Crystal  Space group  System  Theory  Theoretical band gap [eV]  experiment
La₃Sb(111) surface  Pm3̄m, No. 221  8.5 Å thick layer  HSE  0.00  -
K₂BaCd₂Te₄(010) surface  C2/m, No. 12  6.9 Å thick layer  HSE  0.62  -
Y₆Bi₅Te(010) surface  C2/m, No. 12  19.8 Å thick layer  HISS  0.00  -
CsCl-type VRu  -  -  HSEsol  0.00  band gap = 0 eV (CsCl type, a metal, no gap)
C40 vanadium disilicide  P6₂22, No. 180  -  SCAN  0.00  band gap = 0 eV (a metal, no gap)
RbLiCl2  Cmcm  (100) surface, 10.2 Å film  HSE  5.86  -
CsRbNaYCl₆  F4̄3m, No. 216  -  WC  5.06  -
BaRhB  P4/nmm  (100) surface, 9.7 Å film  HSE  0.00  -
Ir₇NiSnGe₃  Cm, No. 8  -  HSE  0.00  -
MgSnGe₂O₆  C2/c, No. 15  -  HSE  3.23  -
MoRu2  -  (0001) film, about 13 Å thick, with Ni for the outermost Ru  DFT-LDA  0.00  -
NaGaTe₂  I4̄2d, No. 122  -  HSE  2.31  -